crystal	case	functional	remark	density of states within about 0.2 eV of the Fermi level [states/eV per atom]
L12 Ni3Ge	-3% biaxial strain in the (111) plane	LDA+SOC	doubtful: the average over energy may be far from the value at the Fermi level itself, and can even change the other way	0.552